Within r²SCAN+rVV10, the reaction O-H* + AlMeCl2 → O-AlCl2* + CH4 (first ligand exchange) on hydroxylated α-Al2O3(0001) surface with 15.3 nm⁻² of bridging OH (simulation cell of area 1.37 nm²) (remark: not checked against measurements) is found to have a binding energy of the reactant to the surface (negative if bound) of -2.48 eV, an overall reaction energy ΔE (isolated reactants → isolated products) of -3.12 eV, a reaction energy ΔE at the best site sampled, with reactants and products at infinite separation of -3.44 eV, a ΔE (separated reactants → adsorbed products, before desorption) of -3.36 eV and an energy cost of releasing the product molecule from the surface into the gas phase of 0.24 eV.
The reaction AsH3(g) → AsH2* + H* (dissociative adsorption; AsH2 goes to the In atom and H to the P atom) at two top atoms that face each other across a trough (bare In and bare P) on clean (110) InP (simulation cell of area 1.47 nm²) was studied in RPBE//r²SCAN+rVV10 (remark: not checked against measurements), where its binding energy of the reactant to the surface (negative if bound) equals -0.09 eV and its ΔE_rxn (separated reactants → product) equals -0.20 eV.
The etch step (*O)SiF3 + HF(g) → *OH + SiF4(g) (HF breaking the last Si-O back bond; once the site has reacted with 2 HF) on amorphous SiO2 with 4.1 F per nm² (at the Si that starts bonded to F at 1.56, F at 1.57, F at 1.57 and O at 1.60 Å, whose 1.60 Å bond breaks, 1.45 nm² cell) was studied in HSE06-D3(BJ)//r²SCAN+rVV10 with a ωB97M-V cluster correction (remark: not checked against measurements; one patch of a glass that a learned potential made; one site of one small amorphous model; the surface is metastable, as it has a lower form), where its adsorption energy ΔE_ads of the unreacted species (more negative = more strongly bound) equals -0.34 eV, its overall reaction energy (isolated reactants to isolated products) equals 0.01 eV, its energy of the adsorbed products relative to the separated reactants equals -0.36 eV and its energy required to desorb the volatile reaction product equals 0.37 eV.
Within rev-vdW-DF2//r²SCAN+rVV10, the reaction NH3(g) → NH2* + H* (dissociative adsorption) at two bonded surface atoms (bare C and bare C) on otherwise H-covered diamond(110) (1.07 nm² cell) (remark: not checked against measurements) is found to have an E_ads of the unreacted molecule (negative = bound) of -0.23 eV and a ΔE_rxn from the separated reactants to the product of -1.87 eV.
Within HSE06-D3(BJ)//r²SCAN+rVV10 with a CCSD(T) cluster correction, the etch step (*Si)3Si(OH) + HCl(g) → (*Si)3SiCl + H2O(g) (HCl replacing OH) on Si(111), with one OH on each top Si atom (1.15 nm² cell) (remark: not checked against measurements; a proton is already shared or passed in the adsorbed state) is found to have an adsorption energy ΔE_ads of the unreacted species (more negative = more strongly bound) of -0.35 eV.
The etch step (*Ge)2(*GeH)GeH + HBr(g) → (*Ge)(*GeH)GeHBr + *GeH (HBr breaking the Ge-Ge back bond) on Ge(100)-(2×1), with one H on each dimer atom (1.28 nm² cell) was studied in rev-vdW-DF2//r²SCAN+rVV10 (remark: not checked against measurements), where its adsorption energy ΔE_ads of the unreacted species (more negative = more strongly bound) equals -0.22 eV and its reaction energy ΔE_r (product relative to isolated reactants) equals -0.01 eV.
The reaction Ga-N-H* + BCl3 → Ga-N-BCl2* + HCl (next cycle's ligand exchange; following N-H* + GaMe3 → N-GaMe2* + CH4 and then N-GaMe2* + NH3 → N-GaMe(NH2)* + CH4 and then N-GaMe(NH2)* + NH3 → N-Ga(NH2)2* + CH4; the grafted Ga is bonded to one N and one NH2 of the surface) on β-Si3N4(0001) (NH2: 6.0/nm², NH: 6.0/nm²) (simulation cell of area 1.50 nm²) was studied in HSE06-D3(BJ)//r²SCAN+rVV10 with a ωB97M-V cluster correction (remark: not checked against measurements), where its binding energy of the reactant to the surface (negative if bound) equals -2.28 eV, its overall reaction energy ΔE (isolated reactants → isolated products) equals -0.79 eV, its ΔE (separated reactants → adsorbed products, before desorption) equals -1.40 eV and its energy cost of releasing the product molecule from the surface into the gas phase equals 0.62 eV.
Within r²SCAN+rVV10, the etch step F2(g) → F (on a further Si and a further Ge) + F (on a further Si), with the surface's Si-Ge parted (the first reaction of F2 near the Si-Ge dimer bond of (*GeF)(*Si)2SiF) on F-terminated Si0.5Ge0.5(100)-(2×1) with one F per dimer atom (near the site: one Ge that starts bonded to F at 1.75, Si at 2.40, Si at 2.47 and Ge at 2.44 Å, 1.22 nm² cell) (remark: not checked against measurements; one random arrangement of the alloy) is found to have an adsorption energy ΔE_ads of the unreacted species (more negative = more strongly bound) of -0.25 eV and a reaction energy ΔE_r (product relative to isolated reactants) of -5.64 eV.
Within RPBE//r²SCAN+rVV10, the reaction PH3(g) → PH2* + H* (dissociative adsorption; PH2 goes to the Ga atom and H to the As atom) at two bonded surface atoms (bare Ga and bare As) on clean GaAs(110) with its in-plane lattice constants changed by +3.0% (surface supercell of 1.44 nm²) (remark: not checked against measurements) is found to have an E_ads of the unreacted molecule (negative = bound) of -0.21 eV and a ΔE_rxn from the separated reactants to the product of -0.06 eV.
Within HSE06-D3(BJ)//r²SCAN+rVV10, the reaction SiH2Cl2 → SiH2Cl* + Cl* (dissociative adsorption) on bare wurtzite ZnO(10-10) (simulation cell of area 1.34 nm²) (remark: not checked against measurements; includes a rearrangement of the surface) is found to have a binding energy of the reactant to the surface (negative if bound) of -2.89 eV.
The reaction O-H* + AlCl3 → O-AlCl2* + HCl (first ligand exchange) on hydroxylated (001) surface of monoclinic HfO2, bearing 7.6 bridging OH groups per square nanometre (surface supercell of 1.06 nm²) was studied in r²SCAN+rVV10 (remark: not checked against measurements), where its E_ads of the unreacted molecule (negative = bound) equals -2.92 eV, its reaction energy ΔE, separated reactants → separated products equals -1.96 eV, its overall reaction energy at the best site found, separated reactants to separated products equals -2.45 eV, its reaction energy ΔE, separated reactants → adsorbed products (before desorption) equals -2.50 eV and its E_des (product) equals 0.55 eV.
Within rev-vdW-DF2//r²SCAN+rVV10, the reaction O-H* + AlCl3 → O-AlCl2* + HCl (first ligand exchange) on hydroxylated monoclinic ZrO2(-111), with 2.3 terminal OH, 2.3 bridging OH and 2.3 H2O per nm² (1.33 nm² cell) (remark: not checked against measurements; includes a rearrangement of the surface) is found to have a binding energy of the reactant to the surface (negative if bound) of -3.04 eV.
The reaction H(g) + F* → HF(g) (abstraction by a radical) at a surface Si atom on otherwise H-covered 4H-SiC(11-20) (adjacent C-H group, surface supercell of 1.07 nm²) was studied in rev-vdW-DF2//r²SCAN+rVV10 (remark: not checked against measurements), where its E_ads of the unreacted molecule (negative = bound) equals -0.07 eV, its reaction energy ΔE, separated reactants → separated products equals 0.51 eV, its reaction energy ΔE, separated reactants → adsorbed products (before desorption) equals 0.18 eV and its E_des (product) equals 0.33 eV.
The ligand transfer F* + SiCl3(CH3) → Cl* + SiFCl2(CH3), which hands Cl to a top Al atom (originally bonded to 5 F) on (01-12) surface of α-AlF3 at its pentacoordinate site (cell area 1.92 nm²) was studied in ωB97M-V//r²SCAN+rVV10 (remark: not checked against measurements), where its adsorption energy E_ads prior to reaction, with negative values for exothermic adsorption equals -0.84 eV and its reaction energy before product desorption, relative to the separated reactants equals -0.83 eV.
Within RPBE//r²SCAN+rVV10, the ligand transfer F* + Hacac → acac* + HF, which hands acac to a top Ca atom (originally bonded to 7 F) on CaF2 surface with (111) orientation (cell area 1.52 nm²) (remark: not checked against measurements) is found to have an adsorption energy E_ads prior to reaction, with negative values for exothermic adsorption of 0.17 eV, an overall reaction energy, separated reactants to separated products of 1.27 eV, a reaction energy before product desorption, relative to the separated reactants of 0.97 eV and a reaction energy of the product desorption step of 0.30 eV.
Within ωB97M-V//r²SCAN+rVV10, the reaction NH3(g) + CH3* → NH2* + CH4(g) (exchange with a surface group; the molecule's H atom bonds to the surface group's C atom, and the rest of the molecule stays on the surface) at a surface Ga atom on otherwise H-terminated GaN(0001) under +3.0% in-plane strain (H coverage of 3/4 monolayer, adjacent Ga-H group, surface supercell of 1.11 nm²) (remark: not checked against measurements) is found to have an E_ads of the unreacted molecule (negative = bound) of -1.93 eV, a reaction energy ΔE, separated reactants → separated products of -0.52 eV, a reaction energy ΔE, separated reactants → adsorbed products (before desorption) of -0.67 eV and an E_des (product) of 0.15 eV.